{"compound": "amorphous InGaZnO4 with 6.9 OH per nm²", "system": "band of the bend of OH bonded to In and Zn (the higher in wavenumber of 2 such; one mode per cell) at the reacting site before the step O-H* + O-SiH2(NHtBu)* → (O)2SiH2* + tBuNH2 (earlier: SiH2(NHtBu)2 binds at O-H and loses NHtBu as tBuNH2), 1.2 nm² cell", "method": "r²SCAN+rVV10", "remark": "such values missed their lab check in r2SCAN+rVV10; one small patch, and a learned potential made the glass", "harmonic frequency [cm⁻¹]": 879, "harmonic vibrational frequency upon H-to-D isotopic substitution [cm⁻¹]": 647}
{"compound": "hydroxylated α-Al2O3(0001) with a bridging OH density of 15.3 nm⁻²", "system": "gain peak (mostly the symmetric C-H stretch of CH3 bonded to C) in the infrared difference spectrum (after less before, reacting groups only, field normal to the surface, 20 cm-1 line width) of the step Ru(dmbd)(CO)3 → Ru(dmbd)(CO)2* + CO (dmbd = 2,3-dimethylbutadiene), 1.4 nm² cell", "method": "r²SCAN+rVV10", "remark": "such values missed their lab check in r2SCAN+rVV10; the product may have lower forms", "harmonic frequency [cm⁻¹]": 3013}
{"compound": "hydroxylated (-111) surface of monoclinic HfO2 with 2.3 terminal OH/nm² and 2.3 bridging OH/nm²", "system": "band of the antisymmetric Hf-O stretch of O bonded to three Hf and Mo (mixed with the symmetric Mo-F stretch of F bonded to Hf and Mo; the 2nd highest in wavenumber of 3 such; one mode per cell) at the reacting site after the step O-MoF5* + H2O → O-MoF4(OH)* + HF (earlier: MoF6 binds at O-H and loses F as HF), 1.3 nm² cell", "method": "r²SCAN+rVV10", "remark": "such values missed their lab check in r2SCAN+rVV10; other bonds also changed, which the equation doesn't show; the product may have lower forms", "harmonic frequency [cm⁻¹]": 538, "harmonic vibrational frequency upon H-to-D isotopic substitution [cm⁻¹]": 528}
{"compound": "otherwise hydrogen-covered silicon (111) face", "system": "band of the antisymmetric Si-H stretch of SiH2 bonded to Cl and Si (one mode per cell) at the reacting site after the step SiH2Cl2(g) → SiH2Cl* + Cl* (at two neighbouring top atoms (bare Si and bare Si)), 1.2 nm² cell", "method": "r²SCAN+rVV10", "remark": "the product may have lower forms", "harmonic frequency [cm⁻¹]": 2224, "0→1 transition wavenumber (Morse oscillator estimate) [cm⁻¹]": 2146, "harmonic vibrational frequency upon H-to-D isotopic substitution [cm⁻¹]": 1606}
{"compound": "MgO", "space_group": "Fm-3m", "system": "Al on Mg's site next to B on Mg's site, charge +2, Cs symmetry, local vibrational mode: the 2nd highest of 4", "method": "RPBE at r²SCAN's lattice", "remark": "its lab check passed, but had no case like this", "harmonic vibrational frequency (78-site supercell, single k-point) [cm⁻¹]": 1120}
{"compound": "β-Ga2O3", "space_group": "#12", "system": "defect pair of a substitutional Be impurity at the Ga site and a substitutional F impurity at the O site (BeGa–FO), charge 0, at a 4-fold site of Ga and a 3-fold site of O, Cs symmetry, local vibrational mode: the highest of 2", "method": "RPBE at r²SCAN's lattice", "remark": "its lab check passed, but had no case like this", "harmonic vibrational frequency [cm⁻¹]": 889}
{"compound": "ordered Hf0.5Zr0.5O2", "space_group": "#7", "system": "defect pair of a substitutional C impurity at the O site and a substitutional La impurity at the Hf site (CO–LaHf), polar orthorhombic phase, Hf and Zr in alternate (001) planes, charge -1, at a 4-fold site of O, C1 symmetry, local vibrational mode: the only one, an asymmetric Zr-C-Hf stretch", "method": "PBEsol at r²SCAN's lattice", "remark": "its lab check passed, but had no case like this", "harmonic vibrational frequency [cm⁻¹]": 841}
{"compound": "OH-terminated α-cristobalite SiO2(101) with 4.9 single Si-OH groups per nm²", "system": "band of the Zn-C stretch of CH2 bonded to C and Zn (mixed with the bend of OH bonded to Hf and Si; one mode per cell) at the reacting site after the step Hf-O-H* + ZnEt2 → Hf-O-ZnEt* + C2H6 (earlier: HfCl4 binds at O-H and loses Cl as HCl, then H2O replaces the grafted group's Cl with OH, releasing HCl (three times)), 1.6 nm² cell", "method": "r²SCAN+rVV10", "remark": "such values missed their lab check in r2SCAN+rVV10; the product may have lower forms; less sure, as it couples to atoms that were held", "harmonic frequency [cm⁻¹]": 534}